compound	space group	case	functional	remark	result
wurtzite AlN	P6_3mc	N_i–Zr_Al center, charge +1, spin 1/2, about C1 symmetry, nucleus: Al with 4 N at 1.85 to 1.87 Å, 2.7 Å from the atom with the most spin	DD-PBE0 on HSE06 geometries	-	quadrupole coupling constant CQ(²⁷Al) 8.68 MHz; ∫(ρ↑ − ρ↓) dV over the atom's Voronoi cell 0.026 electrons
theta-Al2O3	-	V_Al–Mg_Al center, charge -1, spin 3/2, on the Al site with 4 O at a mean 1.77 Å and the Al site with 6 O at a mean 1.93 Å, about Cs symmetry, nucleus: Al with 6 O at 1.85 to 1.95 Å, part of the defect, 3.6 Å from the atom with the most spin	HSE	the ground state is unsure	quadrupole coupling constant CQ(²⁷Al) 3.36 MHz; EFG asymmetry (Vxx − Vyy)/Vzz 0.66; ∫(ρ↑ − ρ↓) dV over the atom's Voronoi cell -0.002 electrons; integrated s spin density inside the atomic PAW sphere -0.001 electrons; Np↑ − Np↓ in the atom's PAW sphere -0.002 electrons